{"compound": "Co", "space_group": "P63/mmc", "system": "cleavage through a sheet of interstitial He in the (0001) plane, 4.78 He per nm² or 1 per 4 primitive cells of the plane, neutral cell, cut between atomic planes 1.98 Å apart", "method": "PBEsol", "remark": "not checked against measurements", "change in the relaxed work of separation per He atom (its segregation energy from the crystal to the new surface, negative if it embrittles) [eV]": -4.81, "relative change in the relaxed work of separation (from the pure crystal's) [%]": -72.7, "relaxed work of separation (both faces together) [J/m²]": 1.386}